Simulation summary

VNiGa [P-6m2] was studied in MACE-MPA-0 (machine-learned potential) (remark: without LO-TO splitting), where its top zone-centre optical mode equals 237 cm^-1.

NbNi4 [Imma] was studied in MACE-MPA-0 (machine-learned potential) (remark: without LO-TO splitting), where its top zone-centre optical mode equals 290 cm^-1.

Hf2Ni2AlSb [I-42d, no. 122] was studied in GGA-PBEsol (remark: without LO-TO splitting), where its top zone-centre optical mode equals 325 cm^-1.

Within GGA-PBEsol, RuCo4Ni [Amm2, no. 38] (remark: without LO-TO splitting) is found to have a top zone-centre optical mode of 299 cm^-1.

Hf2TiVN4 [R-3m, no. 166] was studied in SevenNet-l3i5 (machine-learned potential) (remark: without LO-TO splitting), where its top zone-centre optical mode equals 591 cm^-1.

Within MACE-MPA-0 (machine-learned potential), CoNiCu [P4mm, no. 99] (remark: without LO-TO splitting) is found to have a top zone-centre optical mode of 260 cm^-1.

Ti4ZnGeC2 [P-6m2] was studied in GGA-PBEsol (remark: without LO-TO splitting), where its top zone-centre optical mode equals 655 cm^-1.

Within GGA-PBEsol, MoGeO2 [R-3m, no. 166] (remark: without LO-TO splitting) is found to have a top zone-centre optical mode of 599 cm^-1.

V8AlGe2 [C2/m, no. 12] was studied in r²SCAN (remark: without LO-TO splitting), where its top zone-centre optical mode equals 394 cm^-1.

Within PET-OMAD-S (machine-learned potential), Y4PtIn3 [P4/mmm, no. 123] (remark: without LO-TO splitting) is found to have a top zone-centre optical mode of 171 cm^-1.

Within PET-OMat-S (machine-learned potential), La6ZnIn5 [Cmmm, no. 65] (remark: without LO-TO splitting) is found to have a top zone-centre optical mode of 135 cm^-1.

Mo2GaB [P63/mmc] was studied in PET-MAD-S 1.6 (machine-learned potential) (remark: without LO-TO splitting), where its top zone-centre optical mode equals 685 cm^-1.

Within EAM (force field), ZrAgAl [Cmcm, no. 63] (remark: doubtful: it relaxed to a cell whose proportions differ from the given one's by over 8%; without LO-TO splitting) is found to have a top zone-centre optical mode of 288 cm^-1.

KLiMgO2 [C2/m, no. 12] was studied in GGA-PBEsol (remark: without LO-TO splitting), where its top zone-centre optical mode equals 602 cm^-1.

Cs2SnHgBr6 [R-3, no. 148] was studied in GGA-PBEsol (remark: without LO-TO splitting), where its top zone-centre optical mode equals 131 cm^-1.

TaFeTe2 [P3m1] was studied in rVV10 (remark: without LO-TO splitting), where its top zone-centre optical mode equals 251 cm^-1.

Within PET-OMat-S (machine-learned potential), MgFeF4 [C2/c, no. 15] (remark: without LO-TO splitting) is found to have a top zone-centre optical mode of 460 cm^-1.

PdFeTe2 [P-3m1] was studied in DFT-LDA (remark: doubtful; without LO-TO splitting), where its top zone-centre optical mode equals 175 cm^-1.

Within PET-OMat-S (machine-learned potential), Ba2SrGe6 [Immm, no. 71] (remark: without LO-TO splitting) is found to have a top zone-centre optical mode of 251 cm^-1.

Sr3Au2In7 [C2/m] was studied in GGA-PBEsol (remark: without LO-TO splitting), where its top zone-centre optical mode equals 184 cm^-1.

Within PET-MAD-S 1.6 (machine-learned potential), Cd4S3Te [Cm, no. 8] (remark: without LO-TO splitting) is found to have a top zone-centre optical mode of 283 cm^-1.

Within GGA-PBEsol, LaRuIrP2 [P4/nmm, no. 129] (remark: without LO-TO splitting) is found to have a top zone-centre optical mode of 387 cm^-1.

Li2MgZnN2 [R3m, no. 160] was studied in PET-OMat-S (machine-learned potential) (remark: without LO-TO splitting), where its top zone-centre optical mode equals 535 cm^-1.

Within GGA-PBEsol, Y2InN [Cmcm, no. 63] (remark: without LO-TO splitting) is found to have a top zone-centre optical mode of 405 cm^-1.